First-principles data

We ran r2SCAN on calcium dioxide (No. 63) and found that its ΔE (vs. Immm phase) is 48.88 meV atom⁻¹. When Ti3Ru (No. 123) is calculated with LDA (VWN) (remark: doubtful: it includes the strain energy of another functional's geometry), the ΔE (vs. Immm phase) is 45.74 meV atom⁻¹. We ran PBEsol+D3(BJ) on elemental nitrogen (No. 194) (remark: doubtful: it includes the strain energy of another functional's geometry) and found that its ΔE (vs. Immm phase) is 17.60 meV atom⁻¹. We ran AM05 on LaO2 (No. 12) (remark: doubtful: it includes the strain energy of another functional's geometry) and found that its ΔE (vs. Immm phase) is -65.42 meV atom⁻¹.